- Ir (Fm3̄m), cleavage along a (111) plane doped with In at Ir sites, 3.91 In per nm² or 1 per 4 primitive cells of the plane, neutral cell, cut between atomic planes 2.22 Å apart: DFT (r2SCAN) (remark: not checked against measurements) change in rigid work of separation per In atom relative to the pure crystal -0.88 eV, critical cleavage stress σc for rigid separation 37.1 GPa, relative change in cohesive strength (peak traction) vs. the pure crystal -12.6 %